Simulation summary

PrRh3B2 (praseodymium rhodium boride) (#191) / r²SCAN / ε″ (interband, 3 eV): 13 / ε″ (interband, 5 eV): 7.9
CuHgPaTe3 (copper mercury protactinium telluride) (#11) / r²SCAN+rVV10 / average Bader volume of Cu: 15.5 Å3 / average Bader volume of Hg: 36.4 Å3 / average Bader volume of Pa: 21.9 Å3 / average Bader volume of Te: 38.4 Å3